Computed values

Formula & Case & Functional & Remark & Result \\
\hline
amorphous indium gallium zinc oxide with an atomic ratio of In:Ga:Zn = 1:3:6 & Ga atom (neighbours O at 1.80, 1.82, 1.85 and 1.90 Å; nearest metal Zn at 3.13 Å; 6.89 Å from the defect) at an O vacancy holding one H (charge 0; as H on metal; the missing O was bonded to 4 Zn; nearest metals Zn at 1.8 Å, Zn at 2.2 Å, Zn at 2.8 Å, Zn at 2.9 Å and In at 3.4 Å) & LAK on r2SCAN geometries & not checked against measurements; a learned potential made the glass; it may ionize in a larger cell; the isotropic part lacks core polarization; this form is never the stable one in HSE06 & isotropic ⁶⁹Ga hyperfine coupling 119 MHz; principal ⁶⁹Ga hyperfine value (smallest in size) 114 MHz; principal ⁶⁹Ga hyperfine value (middle in size) 115 MHz; principal ⁶⁹Ga hyperfine value (largest in size) 129 MHz \\
amorphous indium gallium zinc oxide with an atomic ratio of In:Ga:Zn = 1:4:1 & metal with the most spin at an O vacancy holding one H (charge 0; with one electron trapped on metals) & LAK on r2SCAN geometries & not checked against measurements; a learned potential made the glass; the isotropic part lacks core polarization; such forms are almost never the stable ones; some sites may ionize in a larger cell; some sites have a separate and much higher structure than the next lower charge's & isotropic ⁶⁹Ga hyperfine coupling (mean over 17 sites where that is Ga) 2542 MHz; isotropic ⁶⁹Ga hyperfine coupling (lowest of 17 sites where that is Ga) 1219 MHz; isotropic ⁶⁹Ga hyperfine coupling (highest of 17 sites where that is Ga) 4472 MHz; scatter (1σ) of the isotropic ⁶⁹Ga hyperfine coupling (over 17 sites where that is Ga) 924 MHz; isotropic ⁶⁹Ga hyperfine coupling (mean over the 10 sites where it's bonded to 3 O) 2500 MHz; isotropic ⁶⁹Ga hyperfine coupling (mean over the 3 sites where it's bonded to 3 O and 1 H) 2406 MHz \\
amorphous In-Ga oxide (In:Ga = 1:2) & Ga atom (neighbours O at 1.86, 1.91, 1.93 and 1.97 Å; nearest metal In at 3.08 Å; 2.0 Å from the defect) at an O vacancy (charge +1; the missing O was bonded to 1 In and 2 Ga; nearest metals Ga at 2.0 Å, In at 2.0 Å, Ga at 2.5 Å, Ga at 3.0 Å and Ga at 3.4 Å) & LAK on r2SCAN geometries & not checked against measurements; a learned potential made the glass; the isotropic part lacks core polarization; this form is never the stable one in HSE06 & isotropic ⁶⁹Ga hyperfine coupling 264 MHz; principal ⁶⁹Ga hyperfine value (smallest in size) 247 MHz; principal ⁶⁹Ga hyperfine value (middle in size) 249 MHz; principal ⁶⁹Ga hyperfine value (largest in size) 295 MHz \\
a-InGaZnO$_4$ obtained at a quenching rate of 270 K ps⁻¹ & Ga atom (neighbours O at 1.84 and 1.84 Å; H at 1.66 Å; nearest metal Zn at 2.71 Å; 1.34 Å from the defect) with the most spin in its sphere at an O vacancy holding one H (charge 0; as H on metal; the missing O was bonded to 1 In, 1 Ga and 1 Zn; nearest metals Ga at 1.3 Å, Zn at 2.2 Å, In at 2.3 Å, In at 3.1 Å and Ga at 3.5 Å) & LAK on r2SCAN geometries & not checked against measurements; a learned potential made the glass; it may ionize in a larger cell; the isotropic part lacks core polarization; this form is never the stable one in HSE06 & isotropic ⁶⁹Ga hyperfine coupling 1719 MHz; principal ⁶⁹Ga hyperfine value (smallest in size) 1637 MHz; principal ⁶⁹Ga hyperfine value (middle in size) 1646 MHz; principal ⁶⁹Ga hyperfine value (largest in size) 1874 MHz \\
amorphous indium gallium zinc oxide with an atomic ratio of In:Ga:Zn = 1:3:2 & Ga atom (neighbours O at 1.89, 1.90, 1.92, 2.04 and 2.08 Å; nearest metal Ga at 2.88 Å; 5.21 Å from the defect) at an O vacancy holding one H (charge 0; as H on metal; the missing O was bonded to 1 In and 2 Ga; nearest metals Ga at 1.7 Å, In at 2.2 Å, Ga at 2.8 Å, Ga at 2.8 Å and Ga at 3.3 Å) & r2SCAN meta-GGA & not checked against measurements; a learned potential made the glass; this method's Ga and In couplings were 30 to 70% too small in two measured radicals; the isotropic part lacks core polarization; this form is never the stable one in HSE06 & isotropic ⁶⁹Ga hyperfine coupling 65.2 MHz; principal ⁶⁹Ga hyperfine value (smallest in size) 56.8 MHz; principal ⁶⁹Ga hyperfine value (middle in size) 58.4 MHz; principal ⁶⁹Ga hyperfine value (largest in size) 80.3 MHz \\
amorphous Ga-Zn oxide (Ga:Zn = 2:1) & Ga atom (neighbours O at 1.88, 1.91, 1.96, 2.01 and 2.04 Å; nearest metal Ga at 2.86 Å; 4.31 Å from the defect) at an O vacancy (charge +1; the missing O was bonded to 2 Ga and 1 Zn; nearest metals Ga at 1.8 Å, Zn at 1.9 Å, Ga at 2.2 Å, Ga at 2.7 Å and Zn at 3.3 Å) & HSE06 on r2SCAN geometries & not checked against measurements; a learned potential made the glass; this method's Ga and In couplings were 30 to 70% too small in two measured radicals; the isotropic part lacks core polarization; this form is never the stable one in HSE06 & isotropic ⁶⁹Ga hyperfine coupling 83.0 MHz; principal ⁶⁹Ga hyperfine value (smallest in size) 80.0 MHz; principal ⁶⁹Ga hyperfine value (middle in size) 80.0 MHz; principal ⁶⁹Ga hyperfine value (largest in size) 90.0 MHz \\
amorphous Ga2O3 & Ga atom (neighbours O at 1.85, 1.87, 1.88 and 1.88 Å; nearest metal Ga at 2.81 Å; 3.2 Å from the defect) at an O vacancy holding one H (charge 0; as H on metal; the missing O was bonded to 3 Ga; nearest metals Ga at 1.9 Å, Ga at 2.2 Å, Ga at 2.3 Å, Ga at 3.0 Å and Ga at 3.5 Å) & LAK on r2SCAN geometries & not checked against measurements; a learned potential made the glass; the isotropic part lacks core polarization; this form is never the stable one in HSE06 & isotropic ⁶⁹Ga hyperfine coupling 23.1 MHz; principal ⁶⁹Ga hyperfine value (smallest in size) 19.7 MHz; principal ⁶⁹Ga hyperfine value (middle in size) 20.3 MHz; principal ⁶⁹Ga hyperfine value (largest in size) 29.1 MHz \\
amorphous indium gallium zinc oxide with an atomic ratio of In:Ga:Zn = 1:1:2 & Ga atom (neighbours O at 1.83, 1.85, 1.88 and 1.91 Å; nearest metal Zn at 3.17 Å; 4.55 Å from the defect) at an O vacancy holding one H (charge 0; as H on metal; the missing O was bonded to 2 Ga and 1 Zn; nearest metals Ga at 1.5 Å, Zn at 2.0 Å, In at 3.0 Å, Zn at 3.2 Å and Zn at 3.3 Å) & HSE06 on r2SCAN geometries & not checked against measurements; a learned potential made the glass; this method's Ga and In couplings were 30 to 70% too small in two measured radicals; the isotropic part lacks core polarization; this form is never the stable one in HSE06 & isotropic ⁶⁹Ga hyperfine coupling 115 MHz; principal ⁶⁹Ga hyperfine value (smallest in size) 111 MHz; principal ⁶⁹Ga hyperfine value (middle in size) 111 MHz; principal ⁶⁹Ga hyperfine value (largest in size) 123 MHz \\
amorphous Ga-Zn-O with Ga:Zn = 1:1 & Ga atom (neighbours O at 1.84, 1.85 and 1.89 Å; nearest metal Zn at 2.94 Å; 1.62 Å from the defect) with the most spin in its sphere at an O vacancy with one H 3.2 Å away (charge 0; as H on metal; the missing O was bonded to 2 Ga and 1 Zn; the metals nearest to the vacant site are Ga at 1.6 Å, Zn at 1.7 Å, Zn at 2.6 Å, Ga at 3.1 Å and Ga at 3.2 Å) & HSE06 on r2SCAN geometries & not checked against measurements; a learned potential made the glass; this method's Ga and In couplings were 30 to 70% too small in two measured radicals; the isotropic part lacks core polarization; this form is never the stable one in HSE06 & isotropic ⁶⁹Ga hyperfine coupling 1998 MHz; principal ⁶⁹Ga hyperfine value (smallest in size) 1919 MHz; principal ⁶⁹Ga hyperfine value (middle in size) 1920 MHz; principal ⁶⁹Ga hyperfine value (largest in size) 2154 MHz \\